First-principles data

## non-crystalline HfO2 with 6.7 surface OH groups per square nanometer, reaction O-H* + Hf(NEtMe)4 → O-Hf(NEtMe)3* + HNEtMe (Hf(NEtMe)4 = tetrakis(ethylmethylamido)hafnium) at a full inhibitor layer of ethanol (bound by EtOH + OH* → C2H5O* + H2O; 5.9 per nm²), less one molecule per cell,, 1.19 nm² surface unit cell
HSE06-D3(BJ)//r2SCAN+rVV10 results
remark: not checked against measurements; one patch of a glass that a learned potential made
transition-state energy relative to the separated reactants: 1.28 eV
transition-state energy difference between the inhibited and uninhibited surfaces (inhibited − uninhibited, each at its best site): 3.47 eV
ΔE, separated reactants → adsorbed products: 0.35 eV
E(separated products) − E(separated reactants): 0.15 eV